DFT results

V2NbSi in Ama2 (+1% biaxial strain in the (100) plane, other dimensions held) was studied in DFT (r2SCAN), where its mean nearest-neighbor separation equals 2.468 Å, its shortest center-to-vertex distance in the V coordination polyhedron equals 2.372 Å and its distance from V to its farthest first-shell neighbor equals 3.006 Å.
Within DFT (r2SCAN), CoPtO2 in R-3m (+3.38% shear strain between [1-100] and [0001]) is found to have a mean nearest-neighbor separation of 1.918 Å, a shortest center-to-vertex distance in the O coordination polyhedron of 1.891 Å and a distance from O to its farthest first-shell neighbor of 2.001 Å.
Within DFT (r2SCAN), AuRhV in I4mm is found to have a mean nearest-neighbor separation of 2.588 Å, an a of 3.205 Å and a mean bond length between the V site and its 14 nearest neighbours of 2.858 Å.
Within DFT (r2SCAN), HgK4P2 in R-3m (+1% biaxial strain in the (11-20) plane, other dimensions held) is found to have a mean nearest-neighbor separation of 2.931 Å, a shortest center-to-vertex distance in the P coordination polyhedron of 2.402 Å and a distance from P to its farthest first-shell neighbor of 2.402 Å.
Within DFT (r2SCAN), Au2Ge in Fm-3m is found to have a mean nearest-neighbor separation of 2.660 Å, an a of 6.143 Å and a mean bond length between the Ge site and its 8 nearest neighbours of 2.660 Å.
V3NP in I4/mcm (on the lattice of Cr3NP) was studied in DFT (r2SCAN), where its mean nearest-neighbor separation equals 2.020 Å and its mean bond length between the V site and its 2 nearest neighbours equals 1.946 Å.
Within hybrid DFT (HSE06), VNbSc2O8 in I-4m2 (on the lattice of Y2NbVO8) is found to have a mean nearest-neighbor separation of 1.868 Å and a mean bond length between the Sc site and its 8 nearest neighbours of 2.380 Å.
Sn6InCu in R-3 (-3.6% uniaxial strain along [1-100], other dimensions held) was studied in DFT (r2SCAN), where its mean nearest-neighbor separation equals 2.673 Å, its shortest center-to-vertex distance in the Cu coordination polyhedron equals 2.614 Å and its distance from Cu to its farthest first-shell neighbor equals 2.654 Å.
Au5Ta in P4/mmm (+1.5% uniaxial strain along [100], other dimensions held) was studied in DFT (r2SCAN), where its mean nearest-neighbor separation equals 2.889 Å, its shortest center-to-vertex distance in the Au coordination polyhedron equals 2.861 Å and its distance from Au to its farthest first-shell neighbor equals 2.993 Å.
Au2BaP2 in I4/mmm (on the lattice of BaCu2P2) was studied in DFT (r2SCAN), where its mean nearest-neighbor separation equals 2.663 Å and its mean bond length between the Au site and its 4 nearest neighbours equals 2.534 Å.
TaAl8 in I4/mmm (on the lattice of CrAl8) was studied in DFT (PBEsol), where its mean nearest-neighbor separation equals 2.777 Å and its mean bond length between the Ta site and its 12 nearest neighbours equals 2.783 Å.
ZrBi2SnO6 in R3 (+1.5% shear strain between [0001] and [1-100]) was studied in hybrid DFT (HSE06), where its mean nearest-neighbor separation equals 2.161 Å, its shortest center-to-vertex distance in the Sn coordination polyhedron equals 2.358 Å and its distance from Sn to its farthest first-shell neighbor equals 2.578 Å.
Ba3Ag3Cd2InGe6 in F222 (+2.25% shear strain between [010] and [100]) was studied in DFT (r2SCAN), where its mean nearest-neighbor separation equals 2.822 Å, its shortest center-to-vertex distance in the In coordination polyhedron equals 2.772 Å and its distance from In to its farthest first-shell neighbor equals 2.806 Å.
Within DFT (PBEsol), HgMnTe2 in P3m1 (on the lattice of HgZnTe2) is found to have a mean nearest-neighbor separation of 2.688 Å and a mean bond length between the Mn site and its 4 nearest neighbours of 2.669 Å.
Within DFT (r2SCAN), PdPtRhNb in P4mm (on the lattice of CrRhPtPd) is found to have a mean nearest-neighbor separation of 2.692 Å and a mean bond length between the Nb site and its 12 nearest neighbours of 2.712 Å.
Within DFT (r2SCAN), Zn2Cu2Sr3As4 in P-3m1 (+2.4% biaxial strain in the (0001) plane, other dimensions held) is found to have a mean nearest-neighbor separation of 2.732 Å, a shortest center-to-vertex distance in the Zn coordination polyhedron of 2.588 Å and a distance from Zn to its farthest first-shell neighbor of 2.602 Å.
ordered SnS1.5Se0.25Te0.25 in R3m (+1.8% shear strain between [11-20] and [0001]) was studied in hybrid DFT (HSE06), where its mean nearest-neighbor separation equals 2.604 Å, its shortest center-to-vertex distance in the Sn coordination polyhedron equals 2.564 Å and its distance from Sn to its farthest first-shell neighbor equals 2.872 Å.
Within DFT (r2SCAN), ordered Mg0.4Cd0.6Se0.6Te0.4 in R3m (-4.5% biaxial strain in the (10-10) plane, other dimensions held) is found to have a mean nearest-neighbor separation of 2.580 Å, a shortest center-to-vertex distance in the Mg coordination polyhedron of 2.486 Å and a distance from Mg to its farthest first-shell neighbor of 2.671 Å.
Within DFT (r2SCAN), ZnHg5S2Te4 in Cm (on the lattice of Cd5ZnS2Te4) is found to have a mean nearest-neighbor separation of 2.608 Å and a mean bond length between the Hg site and its 4 nearest neighbours of 2.742 Å.
Sn5CdTe6 in C2/m (+3% biaxial strain in the (001) plane, other dimensions held) was studied in DFT (r2SCAN), where its mean nearest-neighbor separation equals 3.181 Å, its shortest center-to-vertex distance in the Sn coordination polyhedron equals 3.204 Å and its distance from Sn to its farthest first-shell neighbor equals 3.311 Å.
Within DFT (r2SCAN), SnGeSi7C3 in Cm (-4.5% biaxial strain in the (001) plane, other dimensions held) is found to have a mean nearest-neighbor separation of 1.993 Å, a shortest center-to-vertex distance in the C coordination polyhedron of 1.826 Å and a distance from C to its farthest first-shell neighbor of 2.052 Å.
Ni2MgO3 in Cmmm (on the lattice of MgCu2O3) was studied in DFT (PBEsol), where its mean nearest-neighbor separation equals 1.921 Å and its mean bond length between the Ni site and its 4 nearest neighbours equals 1.902 Å.
MoCu2Br6 in R-3 (on the lattice of Cu2MoCl6) was studied in r2SCAN+rVV10, where its mean nearest-neighbor separation equals 2.316 Å and its mean bond length between the Br site and its 2 nearest neighbours equals 2.398 Å.
NiAs-type ScTe (-2.4% uniaxial strain along [11-20], other dimensions held) was studied in DFT (r2SCAN), where its mean nearest-neighbor separation equals 2.926 Å, its shortest center-to-vertex distance in the Sc coordination polyhedron equals 2.926 Å and its distance from Sc to its farthest first-shell neighbor equals 2.938 Å.
Within DFT (r2SCAN), Al6GaNAs6 in Cm (on the lattice of GaAl6NP6) is found to have a mean nearest-neighbor separation of 2.233 Å and a mean bond length between the As site and its 4 nearest neighbours of 2.366 Å.
VTe2 in P-6m2 (on the lattice of MoTe2) was studied in r2SCAN+rVV10, where its mean nearest-neighbor separation equals 2.696 Å and its mean bond length between the V site and its 6 nearest neighbours equals 2.697 Å.
Within r2SCAN+rVV10, SnSe2 in R-3m (on the lattice of PtSe2) is found to have a mean nearest-neighbor separation of 2.656 Å and a mean bond length between the Sn site and its 6 nearest neighbours of 2.656 Å.
Within DFT (r2SCAN), Mg2Hg2S3Se in R-3m (on the lattice of Mg2Sn2S3Se) is found to have a mean nearest-neighbor separation of 2.767 Å and a mean bond length between the Hg site and its 6 nearest neighbours of 2.876 Å.
SnPb4S5 in R-3m (+4.5% shear strain between [11-20] and [1-100]) was studied in DFT (r2SCAN), where its mean nearest-neighbor separation equals 2.925 Å, its shortest center-to-vertex distance in the Pb coordination polyhedron equals 2.943 Å and its distance from Pb to its farthest first-shell neighbor equals 3.025 Å.
Nb2GaSn3 in Fdd2 (on the lattice of Nb2Sn3Pb) was studied in DFT (r2SCAN), where its mean nearest-neighbor separation equals 2.894 Å and its mean bond length between the Ga site and its 15 nearest neighbours equals 3.408 Å.
TaW5Mo in Fmm2 (-4.5% biaxial strain in the (001) plane, other dimensions held) was studied in DFT (r2SCAN), where its mean nearest-neighbor separation equals 2.635 Å, its shortest center-to-vertex distance in the Ta coordination polyhedron equals 2.635 Å and its distance from Ta to its farthest first-shell neighbor equals 2.762 Å.
ordered SrIn0.75Al0.25 in Pmm2 (+3.6% shear strain between [100] and [001]) was studied in DFT (r2SCAN), where its mean nearest-neighbor separation equals 3.227 Å, its shortest center-to-vertex distance in the Al coordination polyhedron equals 2.966 Å and its distance from Al to its farthest first-shell neighbor equals 2.966 Å.